- one W atom on suspended single-layer 1H-WS2 with a pair of neighbouring V_S in the upper face, where it lands from below: r2SCAN+rVV10 net Bader charge of W 1.14 e, Hirshfeld atomic spin moment, W 0.00 Bohr magnetons, total magnetisation 0 Bohr magnetons, smallest W···W distance 2.24 Å, nearest-neighbor W–S distance 2.26 Å
- pristine W(110), surface W atom (bonded to 10 W, and to N of the adsorbate; level with the adsorbate-free surface's top heavy atom) beside reacted trisilylamine (split into H8NSi3 (on W) and H (on W)), coverage 0.88 per nm²: r2SCAN on r2SCAN+rVV10 geometries (remark: other products may be lower) ground-state Bader charge of W 0.33 e, Bader atomic charge q(W) in the core-hole final state, hole charge counted -0.32 e
- amorphous Al2O3 sandwiched between W(110) electrodes with 6.2 additional O atoms/nm², W atom (bonded to 13 W at 2.71 to 3.23 Å and 1 Al at 2.73 Å; bonded to the added Al; 2.2 Å into the electrode from the electrode's outer plane) at Al on W's site (in the electrode's outer plane) in a stack: r2SCAN (remark: one small model of the interface; the stack has a lower, rebuilt form; includes a wider rearrangement of the stack) ground-state Bader charge of W -0.26 e
- nickel monoaluminide (Pm-3m), W_Al center: r2SCAN W Bader charge 0.38 e, μ(W) 0.0 Bohr magnetons, relaxation volume 5.1 Å^3, shortest W-Ni interatomic distance 2.48 Å, shortest W-Al interatomic distance 2.89 Å
- excess W atom in non-crystalline Ta40W35Si25, relaxed from the largest voids, mean over sites: r2SCAN (remark: a learned potential made the glass) net Bader charge on W at the saddle point of the lowest-barrier jump -0.35 e, W Bader volume in the transition state for the lowest-barrier migration hop 17.7 Å^3, atomic magnetic moment of W at the saddle of the minimum-barrier hop 0.0 Bohr magnetons, NN distance of W (saddle point, lowest-barrier hop) 2.41 Å
- NbN (P-6m2), interstitial W: r2SCAN W Bader charge 0.89 e, μ(W) 0.0 Bohr magnetons, relaxation volume 32.2 Å^3, shortest W-N interatomic distance 1.97 Å, shortest W-Nb interatomic distance 2.46 Å
- metal-insulator-metal structure with W(110) electrodes and an amorphous HfO2 dielectric, W atom (bonded to 10 W at 2.64 to 3.25 Å and 1 Hf at 2.70 Å; in the electrode's outer plane) in a stack: r2SCAN (remark: one small model of the interface; the stack has a lower, rebuilt form) ground-state Bader charge of W -0.37 e
- 2H-tungsten diselenide, V_Se-Mo_W associate, 2H polytype, at the measured lattice, charge 0: r2SCAN W Bader charge averaged over 2 atoms located 2.5 Å from the center of the defect 0.91 e, Se Bader charge averaged over 2 atoms located 2.6 Å from the center of the defect -0.55 e, atoms-in-molecules (AIM) charge of one selenium atom 2.8 Å from the defect's center -0.52 e, Se Bader charge averaged over 2 atoms located 3.4 Å from the center of the defect -0.56 e, W Bader charge averaged over 2 atoms located 3.5 Å from the center of the defect 1.08 e, Se Bader charge averaged over 2 atoms located 3.5 Å from the center of the defect -0.51 e
- 2H-WS2 (P63/mmc), C on S's site, 2H polytype, at the measured lattice, charge -2, atom: W with 1 C at 2.03 Å and 5 S at 2.41 to 2.43 Å, 2.0 Å from the defect: r2SCAN ground-state Bader charge of W 1.45 e, shift in the QTAIM atomic charge of W from its value in the defect-free crystal 0.07 e
- single W atom on free-standing graphene with a six-atom vacancy (one ring removed) whose 6 edge atoms are each terminated by one F, where it lands: r2SCAN+rVV10 net Bader charge of W 1.32 e, Hirshfeld atomic spin moment, W 2.05 Bohr magnetons, total magnetisation 2 Bohr magnetons, nearest-neighbor W–C distance 2.02 Å, nearest-neighbor W–F distance 2.33 Å
- Mo2C (Pbcn), W migration by the interstitial mechanism, axes a < c < b: r2SCAN net atomic charge of W from Bader analysis, lowest-energy state 0.91 e, local magnetic moment on W in the most stable configuration 0.0 Bohr magnetons, ΔV_rel (ground state) 16.6 Å^3, shortest W-C distance in the lowest-energy state 2.08 Å
- single W atom on freestanding 1H-MoSe2 monolayer with one Se vacancy in the top Se layer, where it lands from above: r2SCAN+rVV10 net Bader charge of W 0.53 e, Hirshfeld atomic spin moment, W 0.00 Bohr magnetons, total magnetisation 0 Bohr magnetons, nearest-neighbor W–Mo distance 2.41 Å, nearest-neighbor W–Se distance 2.63 Å
- one W atom on free-standing monolayer h-BN with a single N vacancy, where it lands from above: r2SCAN+rVV10 net Bader charge of W 0.26 e, Hirshfeld atomic spin moment, W 2.35 Bohr magnetons, total magnetisation 3 Bohr magnetons, nearest-neighbor W–B distance 2.12 Å
- bare monoclinic WO3(001), surface W atom (bonded to 6 O; 1.7 Å below the surface's top heavy atom; one of 4 alike): r2SCAN on r2SCAN+rVV10 geometries (remark: less sure, as electrons probably drifted into a level that the hole pulls down) Bader atomic charge q(W) in the core-hole final state, hole charge counted 2.91 e
- α-cristobalite SiO2(101) with 4.9 single silanols per nm², W atom (in F5W; bonded to 5 F, and to O of the surface) of the adsorbed product of the step O-H* + WF6 → O-WF5* + HF, coverage 0.61 per nm²: r2SCAN on r2SCAN+rVV10 geometries (remark: the product may have lower forms) ground-state Bader charge of W 3.38 e
- β-Si3N4(0001) (6.0 NH2/nm², 6.0 NH/nm²), W atom (in C6O6W; bonded to 6 C) of reacted W(CO)6 (turned into C6H2NO6W (with NH2 from the slab, on Si)), coverage 0.67 per nm²: r2SCAN on r2SCAN+rVV10 geometries (remark: other products may be lower) ground-state Bader charge of W 1.57 e, Bader atomic charge q(W) in the core-hole final state, hole charge counted 1.29 e, gain in QTAIM electron population of the adsorbate due to the core hole (exaggerates the charge transfer) 0.13